{"formula": "monoclinic Ga2O3", "case": "Fe-Sn pair (Fe_{Ga}–Sn_{Ga}), charge +1, spin 5/2, on the Ga site with 6 O at a mean 2.00 Å and the Ga site with 6 O at a mean 2.00 Å, about C1 symmetry, nucleus: Fe with 6 O at 1.93 to 2.18 Å, part of the defect and with the most spin", "xc": "PBEsol on HSE06 geometries", "remark": "transition-metal guests' couplings missed their lab check; the orbital term is left out, and may be large", "isotropic ⁵⁷Fe hyperfine coupling a [MHz]": -16.2, "axial ⁵⁷Fe hyperfine coupling b (A∥ = a + 2b) [MHz]": 0.17}